Simulation summary

The Mg_Cd defect in hexagonal CdSe (with the pure elements as reservoirs) was studied in HSE06 hybrid DFT (remark: not checked against measurements), where its formation energy for EF in the middle of the band gap equals -1.33 eV, its stable charge state q at midgap EF equals 0.00 e and its formation energy E_f of the defect with charge 0 for a Fermi level at the top of the valence band equals -1.33 eV.
the gas-phase oxidative addition PtCl2(CO)2 + H2 → PtH2Cl2(CO)2 was studied in r²SCAN-D4//ωB97X-D3(BJ) (remark: the same calculation in ωB97M-V missed its lab check on activation energies), where its enthalpy of activation at 298 K (singlet pathway, from separated reactants) equals 142.4 kJ/mol.
A C atom (bonded to H, 2 C and Co, and to Ti of the surface; C-C 1.43 Å, C-Co 2.16 Å, C-surface Ti 2.33 Å) of intact adsorbed CoCp2 on bare (001) surface of C54-TiSi2 (coverage 0.64 per nm²) was studied in r²SCAN on r²SCAN+rVV10 geometries (remark: the thin slab distorts; the surface is metastable, as it has a lower form; partly dissociated, with a bond stretched by over 18%), where its ground-state q_Bader(C) equals -0.22 e, its Bader charge of C with the core hole (hole charge included) equals -1.27 e and its increase in the adsorbate's Bader electron population with the core hole (an overestimate of the charge transfer) equals 0.75.
layered hexagonal (held flat) Al0.67Sc0.33N with Y on 8.33% of the cation sites (clamped to the wurtzite phase's (0001) plane at 0% biaxial strain, one quasi-random Al28Sc16Y4N48 cell) was studied in DFT (PBEsol) (remark: not checked against measurements), where its unit-cell parameter a equals 3.333 Å and its c-axis length equals 4.538 Å.
Within r²SCAN molecular dynamics, one impact of a neutral 25 eV Ar atom on ML MoS2 (incident along the normal, on a line that passes 1.44 Å from S at the top and 1.89 Å from S at the top, slab at 0 K) (remark: one trajectory, not a mean) is found to have a peak depth of the impinging Ar relative to the slab's highest atom (negative on the vacuum side) of 0.40 Å, a nearest approach of the impinging particle to any molybdenum atom of 2.24 Å, a nearest approach of the impinging particle to any sulfur atom of 1.88 Å, a peak recoil kinetic energy of any single S atom in the slab of 3.29 eV and a peak recoil kinetic energy of any single Mo atom in the slab of 2.90 eV.
the reaction Mo(NH2)Cl5* → Mo(NH)Cl5* + H* on Mo/N-terminated β-Mo2N(001) was studied in optB88-vdW//rev-vdW-DF2 (remark: this method puts whole depositions too far uphill), where its surface reaction energy ΔE, each adsorbate in its own cell equals 0.21 eV.
The etch step *ReF5 + *F → ReF6(g) (the Re is an adatom, and takes F from the terrace) on F-covered Re(0001) (8.6 F atoms per nm² on the terrace) (1.05 nm² cell) was studied in RPBE//r²SCAN+rVV10 (remark: not checked against measurements), where its reaction energy to the adsorbed products, before desorption equals 1.36 eV and its reaction energy, final state the adsorbed product in its most stable form found equals 1.47 eV.
A Ga atom (bonded to 5 O; to 4 O without the defect; 4.00 Å from the defect) at an O vacancy (charge +2; the missing O was bonded to 1 In and 3 Zn; nearest metals In at 1.6 Å, Zn at 2.5 Å, Zn at 2.5 Å, Zn at 2.7 Å and Ga at 3.0 Å) in amorphous In-Ga-Zn-O (In:Ga:Zn = 1:1:4) was studied in LAK on r²SCAN geometries (remark: such values missed their lab check; a learned potential made the glass), where its C_Q(⁷¹Ga) equals 13.6 MHz.
Within r²SCAN-D4//ωB97X-D3(BJ), HNO3 → NO3 + H (gas phase) (parent molecule: nitric acid) (remark: not checked against measurements) is found to have an energy required to break the bond at T = 0 K of 3.98 eV.
The Sb_Sn defect in romarchite (SnO) was studied in DD-RSH-CAM (remark: a further charge may be stable; this method missed its lab check), where its max. stable charge state q equals 1 e and its lowest stable defect charge state equals 0.00 e.
a single Ni-for-Cu substitution in the uppermost atomic plane of Cu(100) was studied in rev-vdW-DF2 (remark: run without spin, though it may be magnetic), where its height h of Ni above the top atoms of the bare surface equals -0.08 Å, its off-site displacement of Ni equals 0.08 Å, its Ni–Cu NN distance equals 2.46 Å, its Bader charge on Ni equals -0.10 e and its largest atomic displacement in the host lattice equals 0.03 Å.
Within harmonic transition-state theory on r²SCAN+rVV10//rev-vdW-DF2, the dissociation step *Mo(PF2)2(PF3)2 → *Mo(PF2)2(PF3) + *PF3 on the (110) facet of Mo (remark: the same calculation in rev-vdW-DF2 missed its lab check on barriers; a ligand is bound by another atom than usual; only an estimate, as no saddle converged) is found to have a log10 of the reverse rate coefficient in s⁻¹ per surface site at 300 °C, for unit coverages of the reacting species of 3.6.